{"formula": "tetragonal Ti₄NiBi₂", "sg": "I4/mcm, No. 140", "case": "gap: HSE06, wavelength: 365, period: 100, width: 30, height: 150", "xc": "r2SCAN+rVV10, with independent particles", "refractive index n of the film at 365 nm": 2.94, "extinction coefficient k of the film at 365 nm": 2.60}
{"formula": "tetragonal BaZnPF", "sg": "P4/nmm, No. 129", "xc": "HSE06", "theoretical Eg [eV]": 1.2}
{"formula": "orthorhombic KLiSn", "sg": "Cmcm, No. 63", "xc": "r2SCAN", "rigidity modulus [GPa]": 5, "modulus of elasticity [GPa]": 12}
{"formula": "tetragonal Cd₃BeS₄", "sg": "I4̄2m, No. 121", "xc": "full matrix elements in PBEsol, on HSE06's bands", "μp (full-matrix-element calculation) [cm² V⁻¹ s⁻¹]": 34}
{"formula": "orthorhombic Co₂AlO₄", "sg": "Imma, No. 74", "xc": "r2SCAN", "enthalpy of formation [eV per atom]": -2.0}
{"formula": "BeSnP2", "sg": "I-42d", "xc": "Boltzmann equation in r2SCAN+rVV10", "relative coherence contribution to the lattice thermal conductivity at 300 K (BTE, r2SCAN) [%]": 0.38, "highest-to-lowest directional ratio of lattice thermal conductivity κl at 300 K obtained by solving the BTE with r2SCAN force constants": 1.12, "smallest eigenvalue of the κL tensor at 300 K (r2SCAN-BTE) [W/mK]": 32.51, "⟨Γ/ω⟩ (phonon BTE, r2SCAN, 300 K) [%]": 0.29, "directionally averaged lattice thermal conductivity κL at 300 K from the r2SCAN phonon BTE [W/mK]": 35.10, "average lattice thermal conductivity at 300 K for a grain size of 20 nm (r2SCAN+rVV10) [W/mK]": 4.04}
{"formula": "tetragonal Ag₂BeSnTe₄", "sg": "I4̄, No. 82", "xc": "HSE06", "atomic volume [A^3/atom]": 30}
{"formula": "tetragonal LiInO₂", "case": "(101) surface plane", "xc": "r2SCAN+rVV10", "surface formation energy [J/m^2]": 1.1}
{"formula": "rhombohedral MgSb₂Te₄", "sg": "R3̄m, No. 166", "xc": "r2SCAN+rVV10", "rigidity modulus [GPa]": 17, "modulus of elasticity [GPa]": 44}
{"formula": "AlB2-type MnB₂", "xc": "r2SCAN", "energy width of the hyperbolic regime [eV]": 0.00, "chroma √(a*² + b*²)": 4, "lightness L*": 74, "a* (CIE 1976 L*a*b*)": 3, "b* (yellowness/blueness)": 2, "smallest principal plasma frequency ħω_p [eV]": 2.67}
{"formula": "Zr2Au2In", "sg": "P4/mbm", "xc": "r2SCAN", "atomic volume [A^3/atom]": 21}
{"formula": "orthorhombic NbMo₅", "sg": "Cmmm, No. 65", "case": "(112) surface plane", "xc": "r2SCAN+rVV10", "surface formation energy [J/m^2]": 3.7}